Computed values

[GGA-PBEsol] intermetallic Eu5Bi3 in P6_3/mcm, No. 193, Sc-for-Eu substitution (8-fold site), 1 in every 20 substituted: lattice constant a = 9.370 Å, lattice constant c = 6.827 Å, mean distance from the doped site to its 8 nearest neighbours = 3.283 Å, change in volume per atom = -1.912 %